Al2B3N5 (space group C2), (100) slab, 9.4 Å film by DFT-PBEsol => mean distance to the nearest neighbour 1.569 Å, distance between the film's outermost nuclei 8.335 Å, shortest distance between two atoms 1.440 Å
W3Mo2 (space group Fmmm), (010) slab, 6.7 Å film by DFT-PBE => mean distance to the nearest neighbour 2.685 Å, distance between the film's outermost nuclei 4.355 Å, shortest distance between two atoms 2.674 Å
SnPtS2Se2 (space group Pm), sheet, 2 layers by PBE+D3(BJ) => mean distance to the nearest neighbour 2.480 Å, height between the outermost atoms 8.316 Å, mean spacing of the layers 5.391 Å
rock-salt PbTe (space group Fm-3m), (001) slab, 12.9 Å film by DFT-PBEsol => mean distance to the nearest neighbour 3.053 Å, distance between the film's outermost nuclei 9.735 Å, shortest distance between two atoms 3.034 Å